At the ωB97M-V without VV10//ωB97X-D3(BJ) level, gaseous HfCp2 (name: bis(cyclopentadienyl)hafnium) (remark: not checked against measurements; a ground state's spin is unsure) shows an isotropic static electronic polarizability of 23.3 Å3. At the ωB97M-V without VV10//ωB97X-D3(BJ) level, gaseous IrCp(CO)(NMe3) (name: carbonyl(cyclopentadienyl)(trimethylamine)iridium) (remark: not checked against measurements) shows an isotropic static electronic polarizability of 22.3 Å3. At the ωB97M-V without VV10//ωB97X-D3(BJ) level, gaseous BCl(NH2) (name: amidochloroboron) (remark: not checked against measurements) shows an isotropic static electronic polarizability of 6.27 Å3. According to ωB97M-V without VV10//ωB97X-D3(BJ), gaseous HfCl3(SMe) (name: trichloro(methanethiolato)hafnium) (remark: not checked against measurements) has an isotropic static electronic polarizability of 16.9 Å3. According to ωB97M-V without VV10//ωB97X-D3(BJ), gaseous B(OEt)3 (name: triethoxyborane (TEB)) (remark: not checked against measurements) has an isotropic static electronic polarizability of 15.1 Å3. At the ωB97M-V without VV10//ωB97X-D3(BJ) level, gaseous CBr2I (name: dibromoiodomethyl radical) (remark: not checked against measurements) shows an isotropic static electronic polarizability of 13.6 Å3. According to ωB97M-V without VV10//ωB97X-D3(BJ), gaseous TiCp(OMe)2 (name: (cyclopentadienyl)dimethoxotitanium) (remark: not checked against measurements) has an isotropic static electronic polarizability of 18.0 Å3. At the ωB97M-V without VV10//ωB97X-D3(BJ) level, gaseous Ir(NMe2) (name: (dimethylamido)iridium) (remark: not checked against measurements) shows an isotropic static electronic polarizability of 13.1 Å3. According to ωB97M-V without VV10//ωB97X-D3(BJ), gaseous InMe2(dmp) (name: (3-dimethylaminopropyl)dimethylindium (DADI)) (remark: not checked against measurements) has an isotropic static electronic polarizability of 19.7 Å3. At the ωB97M-V without VV10//ωB97X-D3(BJ) level, gaseous ReOCl3 (name: trichlorooxorhenium) (remark: not checked against measurements) shows an isotropic static electronic polarizability of 12.7 Å3. At the ωB97M-V without VV10//ωB97X-D3(BJ) level, gaseous ZrBr3 (name: zirconium tribromide) (remark: not checked against measurements) shows an isotropic static electronic polarizability of 16.1 Å3. At the ωB97M-V without VV10//ωB97X-D3(BJ) level, gaseous FeI2(CO) (name: carbonyldiiodoiron) (remark: not checked against measurements) shows an isotropic static electronic polarizability of 17.5 Å3. According to ωB97M-V without VV10//ωB97X-D3(BJ), gaseous SnOBr (name: bromooxotin) (remark: not checked against measurements) has an isotropic static electronic polarizability of 10.1 Å3. At the ωB97M-V without VV10//ωB97X-D3(BJ) level, gaseous RhF4 (name: rhodium tetrafluoride) (remark: not checked against measurements) shows an isotropic static electronic polarizability of 6.50 Å3. At the ωB97M-V without VV10//ωB97X-D3(BJ) level, gaseous MgCp2 (name: bis(cyclopentadienyl)magnesium) (remark: not checked against measurements) shows an isotropic static electronic polarizability of 18.0 Å3. According to ωB97M-V without VV10//ωB97X-D3(BJ), gaseous LaHEt2 (name: diethylhydridolanthanum) (remark: not checked against measurements) has an isotropic static electronic polarizability of 16.4 Å3.